First-principles data

Crystal & Symmetry & Case & Method & Result \\
\hline
CeNiCuGe2 & P4/nmm & - & r²SCAN & ΔE_f -0.65 eV/atom \\
Y-Rh-Sn compound YRh2Sn & I4/mmm & (100) facet & r²SCAN & surface formation energy 1.21 J m⁻² \\